First-principles data

## ramsdellite titanium dioxide (Pnma, no. 62), (101) facet
DFT (r2SCAN) results
E_surf: 0.66 J m-2
measured: TiO2 (rutile, P42/mnm): mean surface energy 2.2 J/m² (surface enthalpy)

## AgPSe3 (C2/m, no. 12)
DFT (r2SCAN) results
incompressibility: 22 GPa

## Al2CS (R-3m)
r2SCAN+rVV10 results
calculated Eg: 2.79 eV

## LiGeSbTe3 (P3m1)
r2SCAN+rVV10 results
incompressibility: 37 GPa

## Cu2ZnSiTe2Se2 (P1)
DD-r2SCANH with spin-orbit coupling results
DD-r²SCANH direct–fundamental gap difference Eg,dir − Eg: 0.02 eV

## Mn2Se4Ti (Cm, no. 8)
DFT (r2SCAN) results
modulus of rigidity: 28 GPa
tensile modulus: 71 GPa

## RuN (F-43m), (331) surface
DFT (r2SCAN) results
E_surf: 1.13 J m-2

## inverse spinel NiFe2O4 (Imma), transition: Curie
r2SCAN+U fit to orders results
Curie-Weiss temperature from energy mapping: -950 K
spin-wave bandwidth (total-energy mapping method): 129 meV
magnon stiffness by total-energy mapping analysis: 1283 meV Å²